First-principles data

crystal  space group  case  theory  calculated band gap Eg [eV]
PtAg3  R-3m, rhombohedral  (11-20)-oriented surface, film thickness 5.6 Å  HISS  0.00